Pt3Cu7 [No. 8] by PET-OMat-S (machine-learned potential) => atomic volume 13.1 Å3/atom